First-principles data

Crystal & Space group & System & Method & Remark & Result \\
\hline
Ca$_{2}$Hf$_{7}$O$_{16}$ & R$\bar{3}$ & vanadium substituting for hafnium, site 3a at 0 0 0 & r2SCAN with HSE06 band edges & further charges may be stable & (2-/3-) triple acceptor level above the valence band 5.37 eV; (2-/3-) triple acceptor level below the conduction band 0.60 eV \\
InAl$_{2}$As$_{3}$ & Cc & magnesium substituting for indium & DD-RSH-CAM & - & (0/-) acceptor level above the valence band 0.04 eV; (0/-) acceptor level below the conduction band 2.13 eV \\
thortveitite (Sc$_{2}$Si$_{2}$O$_{7}$) & C2/m & aluminum substituting for silicon & HSE06 & - & (+/0) donor level above the valence band 0.53 eV; (+/0) donor level below the conduction band 5.86 eV; (0/-) acceptor level above the valence band 1.07 eV; (0/-) acceptor level below the conduction band 5.32 eV \\
cuspidine-type Pr$_{4}$Ga$_{2}$O$_{9}$ & - & native oxygen interstitial & HSE06 & 4f levels left out & (2+/0) transition level above the valence band 0.97 eV; (2+/0) transition level below the conduction band 4.19 eV; (0/2-) transition level above the valence band 2.31 eV; (0/2-) transition level below the conduction band 2.84 eV \\
ScTaO$_{4}$ & Pnc2 & native tantalum interstitial & HSE06 & - & (2+/+) double donor level above the valence band 4.25 eV; (2+/+) double donor level below the conduction band 0.99 eV; (+/0) donor level above the valence band 4.37 eV; (+/0) donor level below the conduction band 0.87 eV; (0/-) acceptor level above the valence band 4.77 eV; (0/-) acceptor level below the conduction band 0.47 eV \\
BaHf(BO$_{3}$)$_{2}$ & R$\bar{3}$c & antisite hafnium on the barium sublattice & DD-RSH-CAM & - & (2+/+) double donor level above the valence band 5.39 eV; (2+/+) double donor level below the conduction band 3.29 eV; (+/0) donor level above the valence band 6.24 eV; (+/0) donor level below the conduction band 2.44 eV; (0/-) acceptor level above the valence band 6.74 eV; (0/-) acceptor level below the conduction band 1.94 eV \\
Li$_{5}$ReO$_{6}$ & C2/m & vacant lithium site, site 4h at 0 0.17 0.5 & r2SCAN with HSE06 band edges & - & (0/-) acceptor level above the valence band 1.44 eV; (0/-) acceptor level below the conduction band 2.16 eV \\
spinel Y$_{2}$MgS$_{4}$ & - & native yttrium interstitial & DD-RSH-CAM & further charges may be stable & (3+/2+) triple donor level above the valence band 2.63 eV; (3+/2+) triple donor level below the conduction band 0.82 eV; (2+/+) double donor level above the valence band 2.99 eV; (2+/+) double donor level below the conduction band 0.46 eV \\
Th2S5 & Pbcn & S vacancy, site 8d at 0.1 0.4 0.15 & DD-RSH-CAM & - & (2+/0) transition level above the valence band 0.39 eV; (2+/0) transition level below the conduction band 2.41 eV; (0/2-) transition level above the valence band 2.53 eV; (0/2-) transition level below the conduction band 0.28 eV \\
Ba2Bi2O7 & Imma & interstitial H & DD-RSH-CAM & - & (+/0) donor level above the valence band 2.29 eV; (+/0) donor level below the conduction band 0.01 eV \\
β-AgAlO$_{2}$ & - & silicon substituting for aluminum & HSE06 & - & (+/0) donor level above the valence band 2.32 eV; (+/0) donor level below the conduction band 0.07 eV \\
SiS2 & P21/c & Si on S's site, site 4e at 0.23 0.61 0.51 & DD-RSH-CAM & further charges may be stable & (+/0) donor level above the valence band 1.92 eV; (+/0) donor level below the conduction band 3.03 eV; (0/-) acceptor level above the valence band 3.33 eV; (0/-) acceptor level below the conduction band 1.63 eV; (-/2-) double acceptor level above the valence band 4.83 eV; (-/2-) double acceptor level below the conduction band 0.13 eV \\